Computed values

YAgCuIn [F4̄3m, no. 216] by vdW-DF3-opt1 → bulk elastic modulus 93 GPa
TiPtAl₂ [P2₁/m, no. 11] by PET-OMat-S (machine-learned potential) → bulk elastic modulus 138 GPa
Ca2FeNi3P4 [P-4m2] by PET-OMat-S (machine-learned potential) (remark: not the ground state) → bulk elastic modulus 112 GPa
Ta3IrNi3Si5 [R3m] by MACE-MPA-0 (machine-learned potential) → bulk elastic modulus 170 GPa
Mn2Co3Ga [P-3m1] by MACE-MPA-0 (machine-learned potential) → bulk elastic modulus 172 GPa
Hf₂CSe MAX phase by r2SCAN → bulk elastic modulus 172 GPa
AlRuNi₂C [P4/mmm, no. 123] by r2SCAN → bulk elastic modulus 237 GPa
La₆Sb₃PSe₂ [C2/m, no. 12] by MACE-MPA-0 (machine-learned potential) → bulk elastic modulus 58 GPa
Mg₂Au₃Ag₄ [C2/m, no. 12] by EAM (force field) → bulk elastic modulus 97 GPa
CeRuCo [Imma, no. 74] by PET-OMat-S (machine-learned potential) → bulk elastic modulus 129 GPa
Mn₃FePt₄ [P4/mmm, no. 123] by PBEsol (remark: not the ground state) → bulk elastic modulus 178 GPa
CdHg4Te5 [I-4] by Stillinger-Weber (force field) → bulk elastic modulus 42 GPa
RhNi₃Ag₂ [Amm2, no. 38] by PET-OMat-S (machine-learned potential) → bulk elastic modulus 153 GPa
Al₂PoTe₂ [Imm2, no. 44] by HSE06 → bulk elastic modulus 23 GPa
LaN₂ [Fm3̄m, no. 225] by PET-OMat-S (machine-learned potential) (remark: doubtful: the cell is unstable against strain in DFT) → bulk elastic modulus 92 GPa
MnPt₃Ni₁₂ [P4/mmm, no. 123] by PET-OMat-S (machine-learned potential) → bulk elastic modulus 194 GPa
TiWAl₁₀ [P312, no. 149] by PET-OMat-S (machine-learned potential) → bulk elastic modulus 106 GPa
La₂CoIn₈ [P4/mmm, no. 123] by PBEsol → bulk elastic modulus 67 GPa
C₇H₅P [Pc, no. 7], cell parameters taken from C₇H₅As by r2SCAN+D3(BJ) → bulk elastic modulus 6 GPa
ordered Sc₃Mg₀.₅Zn₀.₅N [R32, no. 155] by PET-OMat-S (machine-learned potential) (remark: doubtful) → bulk elastic modulus 94 GPa
LaLiGa [P6₃/mmc, no. 194] by r2SCAN → bulk elastic modulus 39 GPa
Zr₃Rh [Pm3̄n, no. 223], cell parameters taken from Nb₃Rh by PBEsol → bulk elastic modulus 234 GPa
Mn₅In [Cmmm, no. 65] by MACE-MPA-0 (machine-learned potential) → bulk elastic modulus 127 GPa
Mg₂Sb₂O₇ [P1̄, no. 2] by SevenNet-0+D3(BJ) (machine-learned potential) (remark: doubtful) → bulk elastic modulus 103 GPa